Calculated properties

W$_{4}$Ir$_{2}$PtAg in Pmm2, no. 25, biaxial ε$_{∥}$ = +1%, (001) plane by rSCAN → computed band gap E$_{g}$ 0.00 eV
Cr6AgSe8 in R-3, on the lattice of Mo6AgSe8 by DFT-PBEsol → computed band gap E$_{g}$ 0.00 eV
C$_{11}$H$_{15}$CuCl$_{2}$N$_{2}$O$_{2}$ in P1, no. 1 by PBEsol+DMFT → computed band gap E$_{g}$ 0.45 eV
Cd6MgZnS6Se2 in Fmm2, +3.6% biaxial strain in the (010) plane, other dimensions held by M06-SX → computed band gap E$_{g}$ 1.87 eV